DFT results

compound & space group & theory & remark & result & measured \\
\hline
γ-In$_2$Se$_3$ & - & HSE06+D3 & - & calculated minimum vertical gap between the valence and conduction bands 1.97 eV; calculated E$_g$ (with SOC) 1.88 eV; mass density 5.62 g cm⁻³; ΔE vs. competing phases -23 meV per atom & band gap = 1.81 eV (γ); In2Se3 (hexagonal): density = 5.8 g/cm³ (298 K) \\
Na$_2$BaSiO$_4$ & P2$_1$3, cubic & r2SCAN & - & volume per atom 13.6 Å^3/atom & - \\
BiGaO3 & P4mm & r2SCAN & - & net magnetization 0.00 Bohr magnetons per atom & - \\
GeTaSe$_4$ & C2/m, monoclinic & r2SCAN+rVV10 & - & volume per atom 25.2 Å^3/atom & - \\
NdFeTe$_3$ & Cmcm, orthorhombic & r2SCAN+rVV10 & - & volume per atom 26.6 Å^3/atom & - \\
Y$_3$MoN$_5$ & P$\bar{1}$, triclinic & r2SCAN & - & calculated minimum vertical gap between the valence and conduction bands 1.53 eV & - \\
LiZn$_3$Sc$_2$S$_6$ & P3m1, trigonal & r2SCAN+rVV10 & the magnetic order is undecided & maximum magnetic moment on an individual atom 0.12 Bohr magnetons; magnetization 0.02 T; absolute DOS spin polarization at E$_F$ 33 % & - \\
LaSc$_3$O$_6$ & P2$_1$/c, monoclinic & r2SCAN & - & ΔE vs. competing phases 41 meV per atom & - \\
ordered PrB$_2$O$_4$I$_{0.5}$Cl$_{0.5}$ & P1, triclinic & r2SCAN+rVV10 & - & shear modulus 37 GPa; Young's modulus of elasticity 97 GPa & - \\
NdZr$_3$Ta$_2$ & C2/m, monoclinic & r2SCAN & 4f moments left out & net magnetization 0.00 Bohr magnetons per atom & - \\
β-TeO$_2$ & - & r2SCAN & - & net magnetization 0.00 Bohr magnetons per atom & - \\
Gd$_3$RuO$_6$ & Ia$\bar{3}$, cubic & r2SCAN & - & formation enthalpy -2.91 eV atom⁻¹ & - \\